Simulation summary

Calculations on the bond scission of adsorbed CH3NH that gives CH3* and NH* on the Al-terminated (100) surface of NiAl with harmonic transition-state theory on rev-vdW-DF2 (remark: this method missed its lab check on barriers) yield a lg(k_fwd/s⁻¹) at 200 °C of -7.7, a lg(k_fwd/s⁻¹) at 300 °C of -3.9, a lg(k_fwd/s⁻¹) at 400 °C of -1.2 and a lg(k_rev/s⁻¹) at 300 °C, site-normalised, unit coverages of -9.2. Calculations on adsorbed O2 on Rh(100) with rev-vdW-DF2 (remark: this method missed its lab check) yield an energy of adsorption (negative = exothermic) of -1.94 eV and a ΔEf [H2O(g)/H2(g) reference] of 2.91 eV. Calculations on the gas-phase dissociative electron attachment e⁻ + MgCp(OSiMe3) → Mg(OSiMe3)⁻ + Cp with PBE0-D3(BJ)//ωB97X-D3(BJ) (remark: not checked against measurements) yield a thermochemical onset at 0 K of 2.07 eV. With a collision-limit estimate on ωB97M-V//PBE0-D3(BJ), we obtain for the gas-phase reaction HfCpCl3 → HfCpCl2 + Cl (remark: not checked against measurements) a log₁₀ of the upper-bound high-pressure-limit rate coefficient in s⁻¹ at 200 °C of -37.2, a log₁₀ of the upper-bound high-pressure-limit rate coefficient in s⁻¹ at 300 °C of -27.8 and a log₁₀ of the upper-bound high-pressure-limit rate coefficient in s⁻¹ at 400 °C of -21.2. Calculations on Be(Al)–Ti(Al) in AlN (aluminum nitride) (charge +1, spin 1/2, about Cs symmetry, nucleus: Al with 4 N at 1.87 to 1.90 Å, 1.89 Å from the atom with the most spin, mean of 2 alike) with PBEsol on HSE06 geometries (remark: the isotropic part lacks core polarization) yield a ²⁷Al Fermi contact coupling A_iso of -21.6 MHz and a b(²⁷Al) = (A∥ − A_iso)/2 of 0.78 MHz. Calculations on the Br(i) defect in trigonal Al3Ni2 (space group P-3m1) (alternative low site, Br in a 6 Al + 1 Ni environment, host Ni displaced, 0.78 Å from the nearest perfect-lattice Ni site) with r2SCAN meta-GGA (remark: not checked against measurements; the lowest interstitial has a host atom off its site, which may take a high barrier to reach) yield an energy above the r2SCAN most stable configuration, 7-fold Al-coordinated Br with host Ni shifted from its lattice positions, ZPE not included of 0.07 eV. With CCSD(T) with measured sublimation enthalpies and rev-vdW-DF2's formation energy of the solid, we obtain for the reaction WOF4(g) + 5/2 Si2H6(g) → WSi2(s) + 2 SiF2(g) + SiO(g) + 15/2 H2(g) a ΔH_298K for the reaction of -1.38 eV. Calculations on O2 on η2-CuAl(001), Al/Cu termination, axes chosen so that b < c < a with detailed balance with unit sticking on optB88-vdW//rev-vdW-DF2 (remark: the same calculation in rev-vdW-DF2 missed its lab check on binding energies; some starts fell apart, so it may be short-lived) yield a log10 of the rate constant for desorption in s⁻¹ at 200 °C of -22.3, a log10 of the rate constant for desorption in s⁻¹ at 300 °C of -15.6 and a log10 of the rate constant for desorption in s⁻¹ at 400 °C of -10.9. With HSE06 on r²SCAN geometries, we obtain for an O atom (of a hydroxyl; neighbours Zn at 1.96 Å (which has 4 O), Zn at 2.00 Å (4 O), Zn at 2.21 Å (5 O); H at 0.976 Å; 0.98 Å from the defect) at interstitial H (charge -1; as a hydroxyl; nearest metals Zn at 2.3 Å, Zn at 2.5 Å, Zn at 2.5 Å, Zn at 2.5 Å and In at 2.8 Å) in amorphous In-Zn oxide (In:Zn = 1:5) (remark: such values missed their lab check; a learned potential made the glass; it may ionize in a larger cell; metals trap two of the electrons, and in HSE06 such forms are almost never as stable as charge +1; includes a lasting rearrangement of the glass) a ¹⁷O NMR quadrupolar coupling parameter C_Q of -5.61 MHz and a quadrupole asymmetry parameter η of 0.68. Calculations on the reaction AsH* → As* + H* (decomposition of an adsorbed fragment; the group's H moves to a surface Ge atom that is bonded to its site) bridging neighbouring atoms of two dimers in one row (Ge and Ge) on Si(001)-2×1 surface terminated by a top layer of Ge, otherwise free of adsorbates (simulation box cross-sectional area: 2.36 nm2) with HSE06-D3(BJ)//r²SCAN+rVV10 (remark: r2SCAN+rVV10 missed its lab check on barriers) yield an activation energy of 1.11 eV. Calculations on vacancy-mediated Os diffusion in cubic RuAl (ruthenium aluminide) (space group Pm-3m) (occupying the Al lattice site, associated with a missing Al atom) with optB86b-vdW on r²SCAN geometries (remark: not checked against measurements; the vacancy wasn't relaxed in its final electronic state; in the lowest pair an atom of Ru has filled the Al vacancy and left its own site empty) yield a solute–vacancy binding enthalpy at 0 K (positive when the pair is bound) of 0.74 eV. Calculations on the aqueous reaction step H3PO4 + Al(OH)2(OAlCl2(H2O))(H2O) → P(O)(OH)2(OAlCl2(H2O)) + Al(OH)3(H2O) (undissociated solutes at 1 mol L⁻¹ in pure water, no explicit solvent molecules) with r²SCAN-D4/SMD//B3LYP-D4 (remark: checked against only a few measurements) yield a Gibbs free energy of reaction at 25 °C of 11.0 kJ mol⁻¹. With r2SCAN meta-GGA, we obtain for Cl on S's site in zinc-blende ZnS (space group F-43m) (charge +1) a 4-atom average of the Zn net atomic charge (Bader) at 2.6 Å from the defect center of 0.96 e and a 12-atom average of the S net atomic charge (Bader) at 3.8 Å from the defect center of -0.93 e. Calculations on a kink on the close-packed B-type step (triangular microfacet) on the (111) surface of cubic Ni (nickel) (space group Fm-3m) (kinked (9 11 5) surface without reconstruction, kink separation 6.1 Å, terraces of width 7.1 Å, 7-coordinate nickel atom counting bonds up to 2.94 Å) with GGA-PBEsol yield an outward relaxation perpendicular to the vicinal surface relative to the bulk-terminated position of -0.11 Å, a mean signed deviation of bond lengths from their bulk values of -2.0 %, an occupied d-band center relative to the Fermi level of -1.73 eV and an on-site magnetic moment m of 0.75 Bohr magnetons. With rev-vdW-DF2, we obtain for the band of the rock of CH3 bonded to Hf (the higher in wavenumber of 2 such; one mode per cell) at the reacting site after the step O-H* + Hf(MeCp)2Me(OMe) → O-Hf(MeCp)2Me* + MeOH on Q³ α-cristobalite SiO2(101) surface (4.9 SiOH nm⁻²) (computational cell 1.6 nm² in area) (remark: not checked against measurements; the product may have lower forms) an infrared band strength per cell for out-of-plane polarisation of 0.6 km/mol. Calculations on La(Zr)–H(i) in m-zirconium oxide (charge state -2) with r2SCAN meta-GGA yield an O Bader charge (one atom, 1.9 Å from the defect center) of -1.28 e, an O Bader charge (one atom, 2.1 Å from the defect center) of -1.29 e, a Zr Bader charge (one atom, 2.7 Å from the defect center) of 2.59 e, an O Bader charge (one atom, 2.7 Å from the defect center) of -1.36 e, a 2-atom average of the O net atomic charge (Bader) at 2.8 Å from the defect center of -1.29 e and an O Bader charge (one atom, 2.9 Å from the defect center) of -1.31 e. Calculations on the step in which adsorbed N2H4 and adsorbed F react to give adsorbed NH2NH and adsorbed HF on Hf/N-terminated HfN(100) with harmonic transition-state theory on rev-vdW-DF2 (remark: this method missed its lab check on barriers; freeing the products takes more than this barrier; a lower minimum lies just before the saddle; probably too high; no saddle, and the path may rise further; a reactant or product has no intact minimum) yield a 200 °C forward rate constant per site at unit coverages, log10(k/s⁻¹) of -0.6, a 300 °C forward rate constant per site at unit coverages, log10(k/s⁻¹) of 2.0 and a 400 °C forward rate constant per site at unit coverages, log10(k/s⁻¹) of 3.8. Calculations on Ca-doped polar orthorhombic Hf0.75Zr0.25O2 (Pca2₁) with Ca on 3.12% of cation sites and charge-compensating vacancies on 1.56% of O sites (no applied stress, Hf23Zr8CaO63 quasirandom supercell (one configuration), homogeneous reversal via polar-spacer layer interchange) with GGA-PBEsol (remark: not checked against measurements) yield an energy of the polarization-reversed state with respect to the starting state, for a fixed dopant arrangement of 18.7 meV per formula unit and a Ps = ΔP/2 along the c axis of 50.0 μC/cm2. With transition-state theory on r²SCAN+rVV10 with PBEsol's prefactor, we obtain for a single Pt adatom at a B step (with a triangular microfacet) of Pd(111) (remark: this method missed its lab check on barriers; the adatom is metastable, as it's lower once it enters or rearranges the surface; the slab's magnetism may be an artefact) a rate constant k(25 °C) per path for descent of the step by hopping of 0.74 s⁻¹, a rate constant k(100 °C) per path for descent of the step by hopping of 230 s⁻¹, a rate constant k(250 °C) per path for descent of the step by hopping of 160000 s⁻¹ and a rate constant k(400 °C) per path for descent of the step by hopping of 5.9e+06 s⁻¹. Calculations on Zn-substituted GaAlAs2 (P-4m2, 12.5% of the Al sublattice, dopant concentration 1.4×10²¹ cm⁻³) (long-range-ordered alloy, regularly spaced neutral dopants, constrained to the pristine r2SCAN cell, no SO coupling) with TASK on r²SCAN geometries (remark: the same calculation in HSE06 missed its lab check) yield a rigid-band optical effective mass of the undoped host along the c axis at the same hole density of 0.503 m_0 and a Drude optical mass transverse to c for the rigid valence bands of the undoped host with the same number of holes of 0.503 m_0. With harmonic transition-state theory on optB88-vdW//rev-vdW-DF2, we obtain for the loss of one H atom from adsorbed SiH3I to the Co/Si-terminated CoSi2(110) surface, leaving SiH2I* and H* (remark: the same calculation in rev-vdW-DF2 missed its lab check on barriers; it probably has a faster way to split) a lg(k_fwd/s⁻¹) at 200 °C of 12.3, a lg(k_fwd/s⁻¹) at 300 °C of 12.4, a lg(k_fwd/s⁻¹) at 400 °C of 12.6, a lg(k_rev/s⁻¹) at 300 °C, site-normalised, unit coverages of 11.2 and a base-10 logarithm of the reactive sticking coefficient at 300 °C of 0.0. With HSE06 on r²SCAN geometries, we obtain for an O atom (of a hydroxyl; neighbours In at 2.07 Å (which has 5 O), In at 2.15 Å (6 O); H at 0.989 Å; 0.99 Å from the defect) at interstitial H (charge +1; as a hydroxyl; nearest metals Zn at 2.4 Å, In at 2.6 Å, In at 2.7 Å, In at 2.7 Å and Zn at 3.0 Å) in amorphous indium-zinc oxide (2:1 In:Zn) (remark: such values missed their lab check; a learned potential made the glass; includes a lasting rearrangement of the glass; the sign means little, as η is near 1) a ¹⁷O NMR quadrupolar coupling parameter C_Q of 6.28 MHz and a quadrupole asymmetry parameter η of 0.79. Calculations on the gas-phase reaction [Sr(Me-amd)2]2 → 2 Sr(Me-amd)2 (Me-amd: N,N'-dimethylacetamidinato) with a collision-limit estimate on ωB97M(2)//PBE0-D3(BJ) (remark: not checked against measurements) yield a log₁₀ of the upper-bound high-pressure-limit rate coefficient in s⁻¹ at 200 °C of -2.9, a log₁₀ of the upper-bound high-pressure-limit rate coefficient in s⁻¹ at 300 °C of 0.9 and a log₁₀ of the upper-bound high-pressure-limit rate coefficient in s⁻¹ at 400 °C of 3.5. With ωB97M-V//r²SCAN+rVV10, we obtain for the reaction O-H* + O-GaMe2* → (O)2GaMe* + CH4 (later ligand exchange; following O-H* + GaMe3 → O-GaMe2* + CH4; the grafted Ga is bonded to two O of the surface) on amorphous InGaZnO4 with 6.9 OH/nm² (slab model with a 1.16 nm² lateral cell) (remark: not checked against measurements; one patch of a glass that a learned potential made) an energy of reaction to the separated products, best of the sites examined of 0.01 eV. With r2SCAN meta-GGA, we obtain for a free-standing (0001) slab, 1.32 nm thick, of hexagonal NbSi2 (niobium disilicide) (space group P6_222) (6-layer slab) a DOS at EF of 0.617 states/(eV atom). Calculations on Mg on Hf's site next to Sc on Hf's site in monoclinic HfO2 (space group P21/c) (charge 0, spin 1/2, about C1 symmetry, nucleus: O with 1 O at 1.33 Å, 1 Sc at 2.28 Å, 1 Hf at 2.30 Å and 1 Mg at 2.44 Å, with the most spin) with HSE06 hybrid DFT (remark: the sign means little, as η is near 1) yield an e²qQ/h for ¹⁷O of -14.2 MHz and a η of 0.95. With PBEsol on HSE06 geometries, we obtain for Cl(O)–Zr(Al) in α-aluminium oxide (charge +1, spin 1/2, about C1 symmetry, nucleus: Zr with 5 O at 2.01 to 2.27 Å and 1 Cl at 2.39 Å, part of the defect and with the most spin) an atomic spin population (Voronoi partitioning) of 0.636 electrons. Calculations on the C(S) defect in cubic Zn4SeS3 (space group P-43m) (chemically ordered alloy) with HSE06 hybrid DFT (remark: the host's gap may be too narrow) yield a (0/1-) level relative to the valence band maximum of 0.95 eV, a (0/1-) level's depth below the conduction band minimum of 2.08 eV, a (1-/2-) level relative to the valence band maximum of 1.83 eV and a (1-/2-) level's depth below the conduction band minimum of 1.21 eV. Calculations on a Ga atom (bonded to 5 O at 1.88 to 2.10 Å) (the higher in coupling of 2 such) in amorphous InGaZnO_x (In/Ga/Zn molar ratio 2/1/1) (defect-free quenched configuration #8) with LAK on r²SCAN geometries (remark: such values missed their lab check; a learned potential made the glass) yield a ⁷¹Ga NMR quadrupolar coupling parameter C_Q of -16.7 MHz. Calculations on the etch step (*C)3Si(OH) + H2O(g) → (*C)2Si(OH)2 + *CH (H2O breaking the Si-C back bond) on hydrogen-terminated 4H-SiC(0001) with one Si-H bond per top-layer Si atom (simulation box with 0.98 nm² in-plane area) with HSE06-D3(BJ)//r²SCAN+rVV10 (remark: r2SCAN+rVV10 missed its lab check on barriers; on the hexagonally stacked one of this polytype's two terraces) yield a forward barrier from the adsorbed state of 3.11 eV, a relative TS energy (separated reactants = 0) of 2.75 eV and a reverse activation energy of 1.31 eV. Calculations on Au migration by the vacancy mechanism in V2N (space group P-31m) (on V's site, paired with a vacancy of V) with RPBE on r²SCAN geometries (remark: the same calculation in r2SCAN missed its lab check) yield a diffusion activation energy at constant vacancy concentration of 2.03 eV. Calculations on a Ga atom (neighbours O at 1.81, 1.89 and 1.90 Å; H at 1.62 Å; nearest metal Zn at 3.05 Å; 1.62 Å from the defect) at an O vacancy holding one H (charge +1; as H on metal; the missing O was bonded to 2 Ga and 1 Zn; nearest metals Ga at 1.8 Å, Zn at 2.1 Å, Ga at 2.8 Å, Zn at 2.9 Å and Ga at 3.2 Å) in amorphous gallium-zinc oxide (1:1 Ga:Zn) with HSE06 on r²SCAN geometries (remark: such values missed their lab check; a learned potential made the glass) yield a ⁷¹Ga NMR quadrupolar coupling parameter C_Q of 15.3 MHz and a quadrupole asymmetry parameter η of 0.71.